Calculated properties

Compound, Symmetry, Case, Functional, Remark, Electron effective mass m* [m_0], experiment
8H-SiC, P63mc, -1.6% biaxial strain in the (11-20) plane, WC, -, 0.37, "unstrained SiC (alpha, wurtzite, P63mc): electron mass 0.6 m_e (300 K)"
triclinic GaAlZn2Ag2Se6, P1, uniaxially strained by -4.5% along [010], r2SCAN+D3(BJ), -, 0.13, -
tetragonal barium hafnium selenide Ba2HfSe4, I4/mmm, -, DFT-PBEsol, doubtful, 0.19, -
monoclinic C13H10N4O5, C2, -, r2SCAN+D3(BJ)-ATM, doubtful, 3.63, -
monoclinic TeAsI, C2, -, DFT (LDA), -, 0.31, -
triclinic C14H12Ag2F6N4S4, P-1, -, r2SCAN+D3(BJ), -, 2.31, -
Li6MoO6, R-3, -, MS-PBEl, -, 2.33, -
triclinic CuGe2O5, P-1, at the lattice parameters of CdGe2O5, AK13, -, 1.60, -